When gaseous Ti(SiH3)4 (name: tetrakis(silyl)titanium) is calculated with binary-encounter-Bethe (BEB) theory on G0W0 levels//ωB97X-D3(BJ) (remark: not checked against measurements), the total ionization cross section at an incident electron energy of 70 eV is 23.6 Å², the total ionization cross section at an incident electron energy of 100 eV is 21.9 Å², the total ionization cross section at an incident electron energy of 200 eV is 16.2 Å², the total ionization cross section at an incident electron energy of 500 eV is 9.01 Å² and the total ionization cross section at an incident electron energy of 1000 eV is 5.34 Å².
We ran binary-encounter-Bethe (BEB) theory on G0W0 levels//ωB97X-D3(BJ) on gaseous SnCl2(NHMe2) (name: dichloro(dimethylamine)tin) (remark: not checked against measurements) and found that its total ionization cross section at an incident electron energy of 70 eV is 20.1 Å², its total ionization cross section at an incident electron energy of 100 eV is 19.1 Å², its total ionization cross section at an incident electron energy of 200 eV is 14.6 Å², its total ionization cross section at an incident electron energy of 500 eV is 8.30 Å² and its total ionization cross section at an incident electron energy of 1000 eV is 4.96 Å².
We ran binary-encounter-Bethe (BEB) theory on G0W0 levels//ωB97X-D3(BJ) on gaseous RuCl2Br (name: bromodichlororuthenium) (remark: not checked against measurements) and found that its total ionization cross section at an incident electron energy of 70 eV is 16.3 Å², its total ionization cross section at an incident electron energy of 100 eV is 15.7 Å², its total ionization cross section at an incident electron energy of 200 eV is 12.2 Å², its total ionization cross section at an incident electron energy of 500 eV is 7.09 Å² and its total ionization cross section at an incident electron energy of 1000 eV is 4.28 Å².
We ran binary-encounter-Bethe (BEB) theory on G0W0 levels//ωB97X-D3(BJ) on gaseous Pt(CO)2(SMe2) (name: dicarbonyl(dimethyl sulfide)platinum) (remark: not checked against measurements) and found that its total ionization cross section at an incident electron energy of 70 eV is 23.9 Å², its total ionization cross section at an incident electron energy of 100 eV is 23.3 Å², its total ionization cross section at an incident electron energy of 200 eV is 18.8 Å², its total ionization cross section at an incident electron energy of 500 eV is 11.2 Å² and its total ionization cross section at an incident electron energy of 1000 eV is 6.81 Å².